First-principles data

crystal, symmetry, method, DOS near E_F (about ±0.2 eV) [states/eV per atom], average Fermi velocity [10⁵ m/s], spin polarisation of the electronic states near the Fermi level [%], largest atomic spin magnetic moment [μ_B]
MnPdNiGa, "I-4m2, No. 119", LDA, 0.535, 3.779, -16.78, 3.372